Simulation summary

Ba2UMnS2O4 (I4/mmm, no. 139) | DFT-HSE06 | computed band gap: 2.52 eV
BaAs2Te2Se6 (P-1) | HSEsol | computed band gap: 1.21 eV
Ba3RuPd4Au4 (P2, no. 3) | HISS+SOC | computed band gap: 0.00 eV
Ba6Sn3Al2In (Cm, no. 8) | vdW-DF | computed band gap: 0.00 eV
Ag4TeO5 (I4/m, no. 87), (001) surface plane, 3.9 Å thick film | DFT-HSE06 | computed band gap: 1.71 eV
HfZr2Rh3, thin (001)-oriented layer, roughly 15 angstroms thick, using the ordered phase's crystallographic axes | OFR2 | computed band gap: 0.00 eV
Pd4Te (P-421c), (110) surface, 11.4 Å film | HISS | computed band gap: 0.00 eV
InGa2AlSe6 (C2/c) | HSE12 | computed band gap: 1.34 eV